DFT results

We ran PBE+D3(BJ) on a (101)-oriented CaSrF$_4$ surface in P4/mmm (film 12.9 angstroms in thickness) (remark: doubtful: it includes the strain energy of another functional's geometry) and found that its surface energy is 0.51 J/m².